Computed values

Compound  Symmetry  System  Functional  Remark  Result
clean Au(111)  -  Cl atom (in Cl4Mo; bonded to Mo; Cl-Mo 2.31 Å) of the adsorbed product of the step MoCl5 → MoCl4* + Cl*, coverage 0.86 per nm²  PBEsol ΔSCF on r2SCAN+rVV10 geometries  not checked against measurements; the real surface's full reconstruction is left out; the product may have lower forms  Cl 2p3/2 binding energy shift relative to Cl bonded to H in gas-phase HCl (work function of the adsorbate-free surface added) -4.16 eV
ordered Ga$_{0.875}$Al$_{0.125}$As  F$\bar{4}$3m, No. 216  interstitial Ru atom, an ordered alloy, with the pure elements as reservoirs  rev-vdW-DF2 with HSE06 band edges  a lower state may be missing; not checked against measurements  formation energy (E$_F$ = E$_g$/2) 2.94 eV; lowest-formation-energy charge state at midgap 1 e
Cl diffusion along the Σ7 (321)[-111] symmetric tilt grain boundary in fcc Cu  -  -  DFT-PBEsol  the same calculation in r2SCAN missed its lab check; may depend on the cell's width  minimum activation energy over directions, referenced to bulk diffusion -0.53 eV; difference between grain-boundary and bulk activation energies plus segregation energy (lowest-barrier direction) -1.46 eV
substitutional gallium (Ga_Hf) near the interface in an amorphous HfO$_2$-on-InGaZnO$_4$ stack, both layers amorphous  -  5.9 Å into the amorphous HfO2 from interface 2, at a site bonded to 7 O  hybrid DFT (HSE06)  one site in one model; involves a charge at which the stack's own anions bond to each other; this method missed its lab check  effective correlation energy U for defect charge q = 0 -0.97 eV
amorphous Ga-Zn oxide (Ga:Zn = 1:2)  -  Zn atom (bonded to 4 O at 1.96 to 2.08 Å), defect-free, quenched sample 4  HSE06 on r2SCAN geometries  such values missed their lab check; a learned potential made the glass; the sign means little, as η is near 1  ⁶⁷Zn C_Q -23.6 MHz
monoclinic HfO$_2$  -  substitutional Nb on the Hf site neighboring substitutional Sn on the Hf site, charge -2, spin 1/2, about C1 symmetry, nucleus: O with 3 Hf at 2.07 to 2.32 Å and 1 Nb at 2.27 Å, 2.27 Å from the atom with the most spin  r2SCAN on HSE06 geometries  -  site spin magnetisation (Voronoi-cell integration) 0.032 electrons
θ-Al$_2$O$_3$  -  substitutional Hf on the Al site neighboring substitutional Mg on the Al site, charge -1, spin 1/2, on the Al site with 6 O at a mean 1.93 Å and the Al site with 6 O at a mean 1.93 Å, about C1 symmetry, nucleus: Mg with 6 O at 1.97 to 2.19 Å, part of the defect, 3.15 Å from the atom with the most spin  DD-PBE0 on HSE06 geometries  the isotropic part lacks core polarization  ²⁵Mg Fermi contact term a$_{iso}$ 0.08 MHz; ²⁵Mg axial hyperfine parameter b (A∥ = a + 2b) -0.08 MHz
a-InZnO (In:Zn = 1:5)  -  O atom (bonded to 1 In and 3 Zn; 3.71 Å from the defect) at an O vacancy holding one H (charge -1; as H on metal; the missing O was bonded to 1 In and 3 Zn; nearest metals Zn at 1.7 Å, Zn at 1.9 Å, In at 2.1 Å, Zn at 2.6 Å and Zn at 2.9 Å)  DFT (r2SCAN)  not checked against measurements; a learned potential made the glass; it may ionize in a larger cell; metals trap two of the electrons, and in HSE06 such forms are almost never as stable as charge +1; without the cell's charged background, about 0.2 eV higher per unit of positive charge; with the core hole its sign may differ  initial-state O 1s core-level shift (CLS) from the mean O binding energy in the defect-free film -0.70 eV; O 1s binding energy shift without final-state effects, relative to the same atom in the absence of the defect -0.06 eV
clean C54-TiSi$_2$(001) slab  -  Si atom (in C3H9Si; bonded to 3 C, and to Si of the surface) of reacted SiMe3F (split into C3H9Si (on Si and Ti) and F (on Ti)), coverage 0.64 per nm²  RPBE ΔSCF on r2SCAN+rVV10 geometries  its lab check passed, but had no case like this; the thin slab distorts; the surface is metastable, as it has a lower form; other products may be lower  Si 2p3/2 binding energy (referenced to the Fermi level, calibrated to one measured line) 100.05 eV; ΔE$_B$(Si 2p3/2) relative to the substrate line 0.97 eV
bare WC(0001), ending in W  -  ordered monolayer of the carboxylic acid C19H38O2 (R-COOH → RCOO* + ½ H2, R = octadecyl), 3.9 molecules per nm², 2 per cell  rev-vdW-DF2  a carboxylate has bent over, and binds through its carbon too  N$_{gauche}$ in the tails 0 per cell; mean molecule–substrate bond count 3.5 per molecule; mean d(O_mol–W_surf) 2.05 angstrom; mean d(C_mol–W_surf) 2.50 angstrom
a-InGaO (In:Ga = 1:2)  -  Ga atom (bonded to 5 O at 1.87 to 2.34 Å), defect-free, quenched sample 5  HSE06 on r2SCAN geometries  such values missed their lab check; a learned potential made the glass  quadrupole interaction constant C_Q of the ⁷¹Ga nucleus -13.8 MHz
AlCl3* + CuCl* → AlCl4* + Cu* reaction on the θ phase of CuAl2, (101) surface, Al/Cu-terminated  -  -  harmonic transition-state theory on rev-vdW-DF2  this method missed its lab check on barriers  log10 of the site-normalized forward rate constant in s⁻¹ at unit coverages, 200 °C 6.9; log10 of the site-normalized forward rate constant in s⁻¹ at unit coverages, 300 °C 7.8; log10 of the site-normalized forward rate constant in s⁻¹ at unit coverages, 400 °C 8.4; log10 of the reverse rate constant in s⁻¹ at 300 °C, per site at unit coverages 11.4
clean Co(0001)  -  ordered monolayer of the thiol C18H38S (R-SH → RS* + ½ H2, R = octadecyl), 4.76 molecules per nm², 1 per cell  r2SCAN+rVV10 on rev-vdW-DF2 geometries  not checked against measurements  energy change per molecule on reaction of the gas with the uncoated surface (negative if energy is released) -3.19 eV; work function Φ of the uncoated substrate 5.10 eV
gaseous CFClI  -  name: chlorofluoroiodomethyl radical  binary-encounter-Bethe (BEB) theory on Hartree-Fock orbitals with an ωB97M-V threshold  this method missed its lab check  σ$_{max}$ (total electron-impact ionization) 10.2 Å²
the reactant complex of the gas-phase protolysis MoCp2Cl2 + HCl → MoCpCl3 + CpH  -  singlet  ωB97M-V//ωB97X-D3(BJ)  not checked against measurements  enthalpy at 298 K with respect to the infinitely separated reactants -41.0 kJ mol⁻¹
amorphous Si$_{40}$O$_{70}$ (SiOₓ, x = 1.75)  -  reaction Si-Si + HCl → Si-Cl + H-Si of one molecule with one Si-Si bond, at one 2.3 Å bond picked for a low product, with the attacked Si bonded to 3 O and 1 Si, and the leaving Si to 3 O and 1 Si at angles of 110°, 110° and 111° to the bond  r2SCAN on r2SCAN+rVV10 geometries  the same calculation in r2SCAN+rVV10 missed its lab check on reaction energies; the glass is a bond-switching model  product-state energy with the free molecule plus empty glass as the zero of energy (negative = more stable) -0.72 eV
amorphous In-Ga-Zn oxide (In:Ga:Zn = 2:3:1)  -  In atom (bonded to 5 O; 3.65 Å from the defect) at interstitial H (charge +1; as a hydroxyl; nearest metals Ga at 2.5 Å, In at 2.7 Å, In at 2.9 Å, Zn at 3.1 Å and Ga at 3.1 Å)  LAK on r2SCAN geometries  such values missed their lab check, which had only other elements; a learned potential made the glass  C_Q (e²qQ/h) of ¹¹⁵In -233 MHz
monoclinic ZrO$_2$  P2$_1$/c, No. 14  substitutional Hf on the Zr site neighboring substitutional N on the O site, charge +2, spin 1/2, on the O site with 3 Zr at a mean 2.09 Å, about C1 symmetry, nucleus: Zr with 7 O at 2.03 to 2.29 Å, 3.12 Å from the atom with the most spin  hybrid DFT (HSE06)  -  e²qQ/h (⁹¹Zr) -34.7 MHz; η 0.72; site spin magnetisation (Voronoi-cell integration) 0.011 electrons; s-projected spin magnetization within the atom's PAW sphere 0.003 electrons; site-projected net spin of p character (PAW sphere) 0.001 electrons; d contribution to the site's PAW-sphere spin magnetisation 0.006 electrons
clean Ti(0001)  -  ordered monolayer of the phosphonic acid C18H39O3P (R-PO(OH)2 → RPO3H* + ½ H2, R = octadecyl), 3.37 molecules per nm², 1 per cell  rev-vdW-DF2  r2SCAN+rVV10's magnetism here may be an artefact; a packing with broken molecules is lower, so the layer may not last; without spin, though the layer may be magnetic  N$_{gauche}$ in the tails 0 per cell; mean molecule–substrate bond count 4 per molecule; mean d(O_mol–Ti_surf) 2.20 angstrom
amorphous Al2O3 on monolayer MoS2  -  Al atom (bonded to 3 O at 1.71 to 1.86 Å and 1 S at 2.23 Å; bonded to the added S; 2.1 Å into the amorphous Al2O3 from the interface) at S on O's site (charge 0; 1.0 Å into the amorphous Al2O3 from the interface) in a stack  PBEsol ΔSCF on HSE06+D3(BJ) geometries  atoms' shifts narrowly missed their lab check; one small model of the interface; the frozen core made Al's shifts 12% off in test molecules  Al 2p chemical shift from the average binding energy in the bulk-like region of the amorphous Al$_2$O$_3$ in the absence of the defect -0.82 eV; initial-state component of the Al 2p binding-energy shift, referenced to the average peak position inside the pristine a-Al$_2$O$_3$ -0.53 eV; final-state shift ΔE$_{FS}$(Al 2p) vs. the mean line inside a-Al$_2$O$_3$ without the defect -0.29 eV
O diffusion along the Σ11 (332)[1-10] symmetric tilt grain boundary in bcc Mo  -  -  RPBE  the same calculation in r2SCAN missed its lab check  diffusion activation energy along [1$\bar{1}$0], including any defect formation 1.80 eV; diffusion activation energy along [11$\bar{3}$], including any defect formation 1.19 eV
CF$_2$/AlN(10$\bar{1}$0)-(OH,H) with one OH on every top Al and one H on every top N  -  coverage 1.08 per nm², intact  r2SCAN+rVV10  the surface is metastable, as it has a lower form; at best metastable, as a reacted form is lower in r2SCAN+rVV10  d$_{min}$(C_ads-O_surf) 1.54 angstrom; shortest N-H···F hydrogen bond length, from surface H to acceptor F 1.95 angstrom; maximum change in C–F bond length upon adsorption 0.109 angstrom
clean Ag(111)  -  band of the symmetric N-C stretch of CH3 bonded to N (one mode per cell) at the reacting site after the step SiMe3(NMe2) → SiMe3* + NMe2*, 1.2 nm² cell  DFT-PBEsol  the product may have lower forms  average interatomic distance in the bonds that stretch 1.453 angstrom
SiCl$_2$SiCl$_3$* → SiCl$_3$* + SiCl$_2$* on Si/Ti-terminated Ti$_5$Si$_3$(0001)  -  -  optB88-vdW//rev-vdW-DF2  not checked against measurements; the program warned about an electronic state  reaction energy with each species adsorbed separately -2.01 eV
non-crystalline In–Ga–Zn oxide with [In]:[Ga]:[Zn] = 2:1:1  -  O atom (neighbours Ga at 1.98 Å (which has 5 O), In at 2.11 Å (5 O), In at 2.20 Å (6 O), In at 2.32 Å (6 O)), defect-free, quenched sample 8, 1 eV broadening, energy scale calibrated to ZnO's measured peak  r2SCAN with half a core hole  such values missed their lab check; a learned potential made the glass  O K-edge onset energy (σ = 0.25 Mb) 531.72 eV; absorption-weighted mean photon energy ⟨E⟩ at the O K edge from 528 to 548 eV 538.79 eV; O K-edge XAS peak position (1st of 2 peaks) 533.6 eV; hν at the 2nd of 2 O K-edge absorption maxima 539.6 eV
freestanding anatase (I41/amd) TiO$_2$ (100) slab with 8 cation layers  -  2×1 cell, with 2 × (O replaced by 2 Cl) on each face per 72 Å² cell  one-shot HSE06 on r2SCAN+rVV10 orbitals and geometries  not checked against measurements  surface energy per unit area (mean of both faces, relative to the crystal and free HCl and H2O at 0 K) 0.25 J/m^2; ΔE per O → 2 Cl exchange vs. the bare slab (HCl in, H$_2$O out, negative if favorable) -0.989 eV; IE shift vs. bare film (from bulk E$_v$, avg. of both faces) 1.40 eV
reaction Ru(C2H5)Cp(CO)2* → Ru(CH3CH)Cp(CO)2* + H* on Ru(10-11)  -  -  harmonic transition-state theory on r2SCAN+rVV10//rev-vdW-DF2  the same calculation in rev-vdW-DF2 missed its lab check on barriers; the barrier may be far too high, as the path may not begin at the reactant's lowest pose  log10 of the forward rate constant in s⁻¹ at 200 °C 7.9; log10 of the forward rate constant in s⁻¹ at 300 °C 8.9; log10 of the forward rate constant in s⁻¹ at 400 °C 9.7; log10 of the reactive sticking probability at 300 °C 0.0
fluorinated ($\bar{1}$11) facet of m-ZrO$_2$ carrying 18.0 F per square nanometre  -  reaction Zr* + F* + HCOOH(g) → Zr(HCOO)* + HF(g) at a top Zr atom (originally bonded to 6 F; already out on the surface, 6.4 Å from its lattice site), in a rebuilt form of the surface, 1.33 nm² cell  rev-vdW-DF2//r2SCAN+rVV10  not checked against measurements; includes a rearrangement of the surface; the surface has many rebuilt forms, and lower ones may exist; the surface is metastable, as it has a lower form  reaction energy of ligand uptake -0.08 eV
perovskite KTaO$_3$ with 4 K replaced by Na in a supercell of 8 formula units  -  one quasi-random cell, stress-free  HSE06 on r2SCAN+rVV10 geometries  not checked against measurements  ΔE vs. 0.5 KTaO$_3$ (perovskite) + 0.5 NaTaO$_3$ (perovskite) 44.5 meV per formula unit
non-crystalline In–Ga–Zn oxide with [In]:[Ga]:[Zn] = 3:2:1  -  O atom (neighbours Ga at 1.86 Å (which has 5 O), Ga at 1.90 Å (5 O), In at 2.27 Å (6 O)), defect-free, quenched sample 8, 1 eV broadening, energy scale calibrated to ZnO's measured peak  r2SCAN with half a core hole  such values missed their lab check; a learned potential made the glass  O K-edge onset energy (σ = 0.25 Mb) 531.65 eV; absorption-weighted mean photon energy ⟨E⟩ at the O K edge from 528 to 548 eV 539.25 eV; O K-edge XAS peak position (1st of 4 peaks) 533.9 eV; hν at the 2nd of 4 O K-edge absorption maxima 535.3 eV; oxygen K-edge NEXAFS peak position (3rd peak out of 4) 537.5 eV; E$_{peak}$ (O K-edge XAS, peak 4 of 4) 547.3 eV
bixbyite Y$_2$O$_3$  -  substitutional Ca on the Y site neighboring substitutional Ca on the Y site, in its lowest form at each charge  DD-r2SCAN  the pair may not be bound; not checked against measurements  trap level E$_t$ − E$_v$ (0/2-) 1.71 eV; pressure coefficient of ε(0/-2) − E$_V$ -1 meV/GPa; linear pressure coefficient of E$_{CBM}$ − ε(0/-2) 30 meV/GPa
wet-chemical oxidation of the Si-H bond of edge Si(OH)-H on an H-capped Si₁₀ cluster approximating a Si(100) surface, by H$_2$O$_2$ with added NH$_3$, in water  -  3 further explicit waters, etchant at 1 mol/L, its parts already together, multistep oxidation  ωB97M-V/C-PCM//B3LYP-D4  this method missed its lab check; probably too high, as this functional overestimates saddles with a long O-O bond  Gibbs free energy barrier at 25 °C (largest rise from the reactants or any preceding minimum) 83.1 kJ mol⁻¹; common logarithm of the transition-state theory (TST) rate per bond per second with 1 molar pre-associated etchant at 25 °C -1.8